Computed values

We ran r²SCAN on the Ni_{i} defect in Y2C3N6 in C2/m and found that its binding energy of one added Ni atom is -2.10 eV, its volume that one added Ni atom takes up is 5.6 Å³ and its change of the cell's net moment with one Ni atom added is 0.00 μB.
We ran the study of a defect (r²SCAN, against HSE06's band edges) on the O_{i} defect in BeGeN2 in Pna21 and found that its defect's formation energy in mid-gap, under the growth that favours it is 6.70 eV and its interstitial's formation energy in mid-gap, from its element is 2.26 eV.